Computed values

ordered Ba0.5Ca0.5Rh2In (space group P2/m, monoclinic) was studied in mBEEF, where its density of states within about 0.4 eV of the Fermi level equals 0.709 states/eV per atom.
Within HSE06, the W(Pt) defect in Pt-In compound PtIn2 (space group Fm-3m, cubic) (1 out of 8) is found to have a density of states within about 0.4 eV of the Fermi level of 0.376 states/eV per atom.
Within r2SCAN+rVV10, the neutral V(Ir) defect in Ir-Ni compound Ir4Ni5 (space group I4/mmm, tetragonal) (27-atom simulation cell) is found to have a density of states within about 0.4 eV of the Fermi level of 1.415 states/eV per atom.
Ge1 Pb1 Te6 (space group P4/mmm, tetragonal) was studied in PBEsol, where its density of states within about 0.4 eV of the Fermi level equals 0.432 states/eV per atom and its energy of mixing from PbTe3 and GeTe3 in the P4/mmm structure equals 14.52 meV/atom.
A neutral N vacancy in Hf3SnN2 (space group P63/mmc) (36-atom cell) was studied in HSE12s, where its density of states within about 0.4 eV of the Fermi level equals 0.262 states/eV per atom.
Within PBEsol, Ta5Au (space group Cmmm) is found to have a density of states within about 0.4 eV of the Fermi level of 0.897 states/eV per atom.
Within HSE06, the Ti-Cu-Ag compound Ti16Cu2Ag9 (space group Fmm2, orthorhombic) (middle dopant–dopant configuration) is found to have a density of states within about 0.4 eV of the Fermi level of 0.478 states/eV per atom.
Within PBEsol, the Nb(Ga) defect in L21 FeCo2Ga (1 out of 8) is found to have a density of states within about 0.4 eV of the Fermi level of 0.609 states/eV per atom, a spin polarisation near the Fermi level of -28.86 %, a net spin moment of the cell of 41.12 μB and a largest spin moment on one atom of 2.836 μB.
The Nb(In) defect in Bi2Te3-type diindium tritelluride (space group R-3m, rhombohedral) (1 out of 14) was studied in r²SCAN, where its density of states within about 0.4 eV of the Fermi level equals 0.238 states/eV per atom.
K substituting for Ti in Ti2Rh (space group I4/mmm) (1 in 18) was studied in r²SCAN, where its density of states within about 0.4 eV of the Fermi level equals 0.743 states/eV per atom.
Within LDA, a neutral Au vacancy (site 4 of 4) in AuAgIn (space group P3m1) (48-atom cell) (remark: doubtful) is found to have a density of states within about 0.4 eV of the Fermi level of 0.289 states/eV per atom.
The neutral Ar(i) defect in SrPt3P (strontium platinum phosphide) (space group C2/m, monoclinic) (30-atom simulation cell) was studied in PBEsol, where its density of states within about 0.4 eV of the Fermi level equals 0.339 states/eV per atom.